First-principles data

r2SCAN run on LiAg₂PO₄ (I4̄) finished: volume per atom = 12.2 Å^3/atom